At the HSE06 hybrid DFT level, Rh on Mg's site in MgZnO2 (Pmc21) (an ordered alloy) shows a d_NN(Rh–O) at q = 0 of 2.12 Å and a Rh displacement from the ideal lattice site, charge state 0 of 0.03 Å. At the HSE06 hybrid DFT level, Rh on Ga's site in α-Ga2O3 (R-3c) shows a d_NN(Rh–O) at q = 0 of 2.02 Å and a Rh displacement from the ideal lattice site, charge state 0 of 0.13 Å.